compound  case  theory  remark  result
the reaction Mo(CH2CHCH2)Cp(CO)2* → Mo(CH2CCH2)Cp(CO)2* + H* on Mo(321) precovered with 1.8 CH2CHCH2 per nm²  1.67 nm² cell  rev-vdW-DF2  this method missed its lab check on clean surfaces' barriers; the layer rearranges into a higher form than its reference, and a lower one may exist; an adsorbate's ring lies on the surface, and has nearly left its metal; the search may have missed a lower arrangement of the layer  activation barrier relative to the adsorbed reactant 1.01 eV
reaction Rh(acac)(cod)* → Rh(cod)* + acac* on Rh(111) precovered with 4.5 C2H5 per nm²  1.57 nm² cell, acac: acetylacetonate, cod: 1,5-cyclooctadiene  rev-vdW-DF2  this method missed its lab check on clean surfaces' barriers; the barrier may be too high, as the path starts above the reactants' lowest state  activation barrier relative to the adsorbed reactant 1.41 eV; transition-state energy referenced to the vapour-phase reactant 0.63 eV
reaction Ru(acac)2(CO)2* → Ru(acac)2(CO)* + CO* on Ru(10-15) precovered with 5.9 CO per nm²  1.69 nm² cell, acac: acetylacetonate  optB88-vdW//rev-vdW-DF2  the same calculation in rev-vdW-DF2 missed its lab check on clean surfaces' barriers  activation barrier relative to the adsorbed reactant 0.04 eV